Within DFT-HSE06, AuSCl (No. 2) is found to have a theoretical energy gap of 1.0 eV.
AuLaOSe (No. 67) was studied in DFT-r2SCAN, where its elastic constant C11 equals 140 GPa, its elastic constant C12 equals 44.2 GPa, its elastic constant C13 equals 70.1 GPa, its elastic constant C22 equals 146 GPa, its elastic constant C23 equals 46.2 GPa and its elastic constant C33 equals 102 GPa.
CaNiAs (P-6m2) was studied in DFT-r2SCAN, where its modulus of rigidity equals 42.3 GPa, its modulus of elasticity in tension equals 108 GPa, its ν equals 0.28, its density ρ equals 4.98 g cm⁻³, its bulk modulus B equals 76.6 GPa and its universal anisotropy equals 0.35.
Sc5Cu5O13 (No. 1) was studied in DFT-HSE06, where its theoretical Eg (direct) equals 0.89 eV.